First-principles data

Crystal; Symmetry; System; Theory; Average DOS within approximately ±0.2 eV of the Fermi level [states/eV per atom]
Zn4Si (zinc silicide); I-42m; fixed Au4Si cell; DFT-LDA; 0.347